indium gallium zinc oxide (R3m, No. 160), W(i), at the chemical-potential limit giving the lowest formation energy, Δμ(W) = -0.36 eV (elemental reference) by r2SCAN with HSE06 band edges (remark: a lower state may be missing; the guest may have taken a host atom's site; an unsure finite-size correction; not checked against measurements) → formation energy in the +6 charge state with the Fermi level at the valence band maximum -10.22 eV, formation energy in the +4 charge state with the Fermi level at the valence band maximum -6.12 eV
zinc oxide, V(Zn)–In(Zn) complex, charge 0, spin 1/2, about C1 symmetry, nucleus: In with 4 O at 1.98 to 2.16 Å, part of the defect, 4.56 Å from the atom with the most spin by DD-PBE0 on HSE06 geometries → C_Q(¹¹⁵In) 262 MHz, local spin population from Voronoi analysis 0.000 electrons